First-principles data

LaAgCsBr5 (C2/c)
functional: r2SCAN with spin–orbit coupling
valence spin splitting: 0.00 meV
valence spin splitting coefficient α: 0.00 eV Å
conduction spin splitting: 0.00 meV
conduction spin splitting coefficient α: 0.00 eV Å

LiPrSn2 (Cmcm)
functional: DFT (r2SCAN)
volume: 24.6 Å³/atom

Sn2Y4Ge (C2/m)
functional: DFT (r2SCAN)
mean Bader basin volume (Y): 18.9 Å³
mean Bader basin volume (Sn): 41.3 Å³
mean Bader basin volume (Ge): 36.0 Å³

Au4Sb (I4/m)
functional: DFT (r2SCAN)
colour CIELAB (L*): 87
colour CIELAB (a*): -1
colour CIELAB (b*): 4
colour CIELAB (C*): 4